[r²SCAN] Ag3Ga2Al4 (No. 2): real part ε1 of the complex permittivity for 633 nm light = -26, imaginary part of the dielectric function at 633 nm = 21
[r²SCAN] Pd5Ga2 (No. 62): real part ε1 of the complex permittivity for 633 nm light = -5.9, imaginary part of the dielectric function at 633 nm = 23
[r²SCAN] Zr2MnRu (P4/mmm): real part ε1 of the complex permittivity for 633 nm light = -3.9, imaginary part of the dielectric function at 633 nm = 25
[r²SCAN] MgRu5Ga6 (No. 71): real part ε1 of the complex permittivity for 633 nm light = 0.38, imaginary part of the dielectric function at 633 nm = 20
[r²SCAN] La2NiZn5 (No. 63): real part ε1 of the complex permittivity for 633 nm light = -8.2, imaginary part of the dielectric function at 633 nm = 17
[r²SCAN] Mo4Zn5 (I4/mmm): real part ε1 of the complex permittivity for 633 nm light = 6.6, imaginary part of the dielectric function at 633 nm = 23
[r²SCAN] La4Ag3Au (No. 123): real part ε1 of the complex permittivity for 633 nm light = -2.4, imaginary part of the dielectric function at 633 nm = 14
[r²SCAN] Ca2Ru5Ga9 (No. 139): real part ε1 of the complex permittivity for 633 nm light = 8.7, imaginary part of the dielectric function at 633 nm = 22
[r²SCAN] Sr2AgZn5 (No. 63): real part ε1 of the complex permittivity for 633 nm light = -13, imaginary part of the dielectric function at 633 nm = 15
[r²SCAN] Ta2Ru3Pt2 (No. 12): real part ε1 of the complex permittivity for 633 nm light = 1.3, imaginary part of the dielectric function at 633 nm = 29
[r²SCAN] SrRhCu2 (No. 59): real part ε1 of the complex permittivity for 633 nm light = 0.28, imaginary part of the dielectric function at 633 nm = 19
[r²SCAN] Ba5Ge3 (No. 130): real part ε1 of the complex permittivity for 633 nm light = 8.4, imaginary part of the dielectric function at 633 nm = 15